crystal & space group & case & theory & result \\
\hline
Mg2Cu2SnGe & P-4m2 & - & r2SCAN meta-GGA & shear modulus μ 39 GPa; modulus of elasticity in tension 100 GPa \\
Cs3InSb2 & #62 & - & r2SCAN+rVV10 & computed band gap 1.12 eV \\
Li2ScTiB6 & #156 & - & r2SCAN with the coupling to phonons & γ (r2SCAN) 6.60 mJ/(mol K²) \\
CaN4 & Pnma & - & DFT (PBEsol) & shear modulus μ 27 GPa; modulus of elasticity in tension 70 GPa \\
Ge3SiTe6 & #1 & - & r2SCAN+rVV10 & computed band gap 1.32 eV \\
Al3VO6 & #146 & - & r2SCAN+U & shear modulus μ 124 GPa; modulus of elasticity in tension 319 GPa \\
Ga2Ge2O7 & #12 & - & HSE06 hybrid DFT & computed band gap 4.48 eV \\
Be2GeN2 & #36 & temperature: 300 & HSE06 hybrid DFT & HSE06 lattice thermal conductivity κ_lat in the c direction at 300 K from the phonon Boltzmann equation 84.43 W/(m·K); increase in lattice thermal conductivity on isotopic purification at 300 K (HSE06) 10.1 % \\
CsDyBi2Se5 & #62 & - & r2SCAN+rVV10 & enthalpy of formation -1.17 eV per atom \\
calcium-ferrite-type CaGa2O4 & #62 & carriers: electrons & HSE06 hybrid DFT & me* (HSE06, lightest direction) 0.29 mₑ; HSE06 electron effective mass along the heaviest direction 0.37 mₑ; HSE06 electron DOS mass 0.32 mₑ; assured electron density-of-states effective mass (HSE06) 0.32 mₑ; Nv*K* (electrons, HSE06) 1; assured electron complexity factor (HSE06) 1 \\
MnFeSi2 & #4 & (201) face & r2SCAN meta-GGA & vacuum work function 4.72 eV \\
CuAl3 & #123 & - & DFT (PBEsol) & magnetic moment 0.00 μ_B/atom \\